DFT results

Task: estimate the r²SCAN result for Pt3Al (110) in Pm-3m (terminated by half a layer of PtAl, with 2 Pt beneath).
Answer: mean in-plane tensile surface stress 1.9 N/m

Task: estimate the r²SCAN with HSE06 band edges result for Li at the Sr position in SrNb2O6 in P21/c.
Answer: number of unpaired spins in charge state +3 0.00, number of unpaired spins in charge state +2 1, number of unpaired spins in charge state +1 0.00 and number of unpaired spins in charge state -1 0.00